Calculated properties

Within r²SCAN, Er3Si5 on top of ZnTe (110) is found to have an interface energy of -0.337 J/m².
Within r²SCAN, Lu3Si5 on top of CdTe (001) is found to have an interface energy of -0.306 J/m².
Rh on top of In2AsP (110) was studied in r²SCAN, where its interface energy equals -0.547 J/m².
the gold–tungsten interface was studied in r²SCAN, where its interface energy equals 1.27 J/m² and its work of separation equals 3.15 J/m².
Within r²SCAN, K on top of InAlAs2 (110) is found to have an interface energy of -0.268 J/m².
Pd on BP(001) was studied in r²SCAN, where its interface energy equals -0.347 J/m².
Os on AlSb(110) was studied in r²SCAN, where its interface energy equals 1.38 J/m².
Within r²SCAN, Eu on InAlAs2(001) is found to have an interface energy of -3.06 J/m².
C49-TiSi2 on top of ZnTe (001) was studied in r²SCAN, where its interface energy equals 0.884 J/m².
Within r²SCAN, Bi on Ga2AsSb(110) is found to have an interface energy of 0.443 J/m².
Within r²SCAN, HfB2 on InGaP2(110) is found to have an interface energy of 1.46 J/m².
Within r²SCAN, NbSi2 on top of InGaAs2 (001) is found to have an interface energy of 1.44 J/m².